formula	space group	theory	result
CdGaAsO	P6₃	r2SCAN+rVV10	calculated density 5.60 g/cm³; decomposition energy (negative if stable) 135 meV/atom; E_coh 3.46 eV/atom
Os2Si	Pnma	r2SCAN	calculated density 16.97 g/cm³; decomposition energy (negative if stable) 49 meV/atom; E_coh 7.17 eV/atom; density of states at the Fermi energy 0.54 per eV per atom
W₃CrPt₈	Fmmm	r2SCAN	calculated density 19.90 g/cm³; decomposition energy (negative if stable) 23 meV/atom; E_coh 6.41 eV/atom; density of states at the Fermi energy 0.61 per eV per atom
Co₂RhSb₃	P6₃/mmc	r2SCAN+rVV10	calculated density 9.43 g/cm³; decomposition energy (negative if stable) 88 meV/atom; E_coh 4.23 eV/atom; density of states at the Fermi energy 0.49 per eV per atom